Calculated properties

Q: What does DFT (r2SCAN) give for strontium nickel boride (SrNi2B2) in C2/c, No. 15?
A: The mass density is 5.74 g/cm^3, the decomposition energy ΔEd (compound minus competing phases) is 103 meV atom⁻¹, the E_coh is 4.99 eV/atom and the DOS at EF is 0.21 per eV per atom.